| Crystal | System | Method | Zn–H interatomic distance (central atom to ligand) [angstrom] | d(Zn–O) [angstrom] | ∠H–Zn–O [degrees] |
|---|---|---|---|---|---|
| gaseous ZnH(OMe) | name: hydrido(methoxo)zinc | ωB97X-D3(BJ) | 1.513 | 1.771 | 176 |